Computed values

formula	space group	system	method	remark	result	experiment
PbSn2ZnSe4	Cm	-	DFT-r2SCAN	-	density 5.984 g/cm³; mean distance to the nearest neighbour 2.610 Å; lattice constant a 16.08 Å; lattice constant b 4.151 Å; lattice constant c 7.093 Å; β of the conventional cell 104.5 °	-
CsIF	I4/mmm	-	DFT-HSE06	-	calculated smallest direct gap 3.165 eV	-
AuInTe₂	P1	-1.6% biaxial strain in the (001) plane	PET-OMAD-S (machine-learned potential)	-	energy relative to the unstrained cell 2.893 meV/atom; mean in-plane stress, positive in tension -0.997 GPa	-
ErCu4Zn	F-43m	-	DFT-PBEsol	-	net magnetic moment 0.44 μB per atom	-
Hf₂S (dihafnium sulfide)	P6₃/mmc	-	HSE03	-	volume 19.4 Å³ per atom	-
K₃Bi₃TeS₂Se₃	Cm	-	PET-MAD-S 1.6 (machine-learned potential)	-	volume 30.6 Å³ per atom	-
h-boron nitride	P6₃/mmc	+1.5% uniaxial strain along [1-100]	rVV10	-	energy relative to the unstrained cell 5.153 meV/atom; uniaxial stress, positive in tension 12.00 GPa	-
ordered Mo₀.₅W₀.₅NbS₂Se₂	Pmm2	-	DFT (LDA)	-	calculated band gap 0.00 eV	-
ScInGaN₃	P3m1	at 6 GPa	GW (G0W0@HSE06)	-	calculated band gap 3.03 eV	-
ordered BaCa₂PSb₀.₅As₀.₅	I4mm	-	DFT-PBEsol	-	volume 36.1 Å³ per atom	-
Mg₂Cd₂Hg₂TeS₅	C2	+3% uniaxial strain along [010]	DFT-r2SCAN	-	volume 26.3 Å³ per atom	-
AlCu	I4₁/amd	-	DFT-r2SCAN	-	resistivity times mean free path, ρλ (in the basal plane) 7.735 10⁻¹⁶ Ω m²; resistivity times mean free path, ρλ (along c) 9.191 10⁻¹⁶ Ω m²	-
MoCu₄	I4/m	on the lattice of MoNi4	DFT-r2SCAN	-	mean distance to the nearest neighbour 2.481 Å; mean distance from the Cu site to its 12 nearest neighbours 2.518 Å	-
La3SnO	Pm-3m	+0.8% biaxial strain in the (001) plane	AM05	-	volume 25.2 Å³ per atom	-
ZnSeF	C2	+1.6% biaxial strain in the (001) plane	r²SCAN+D3(BJ)-ATM	-	energy relative to the unstrained cell 1.998 meV/atom; mean in-plane stress, positive in tension 0.966 GPa	-
Cs₂CaCl₄	I4/mmm	-	DFT-r2SCAN	-	volume 35.8 Å³ per atom	-
Zn₂SiO₄ (zinc silicate)	Cmmm	-	PBE0	-	calculated smallest direct gap 4.550 eV	Zn2SiO4 (willemite, R-3): band gap 5.4 eV
ZrFe₄Au	F4̄3m	-	DFT-r2SCAN	-	volume 14.1 Å³ per atom	-
lithium niobate-type magnesium metatitanate	-	+2% uniaxial strain along [11-20]	rigid-ion Morse (force field)	-	energy relative to the unstrained cell 3.428 meV/atom; uniaxial stress, positive in tension 5.372 GPa	-
ordered K₃Au₂Br₀.₅Cl₀.₅	I4/mmm	-	PET-OMat-S (machine-learned potential)	-	volume 32.0 Å³ per atom	-
BiAsSe₂Te	P2₁/m	at 3 GPa	r²SCAN+D3(BJ)	-	lattice constant a 6.947 Å; lattice constant b 3.995 Å; lattice constant c 9.674 Å; density 7.239 g/cm³; mean distance to the nearest neighbour 2.673 Å; mean distance from the As site to its 3 nearest neighbours 2.540 Å	-
CaAg2Ga3	P6/mmm	-	DFT (LDA)	-	density of states within about 0.2 eV of the Fermi level 0.260 states/eV per atom	-
Ca₂PtSe	P4/mmm	-	DFT-r2SCAN	without LO-TO splitting	highest zone-center phonon frequency 204 cm⁻¹	-
CsK₃AuCl₃	Pm3̄m	-1.5% biaxial strain in the (111) plane	DFT-r2SCAN	-	lattice constant a 6.601 Å; density 3.197 g/cm³; mean distance to the nearest neighbour 3.301 Å; shortest distance from Cl to its first shell of neighbours 3.301 Å; longest distance from Cl to its first shell of neighbours 3.301 Å; strain normal to the (111) plane 1.738 %	-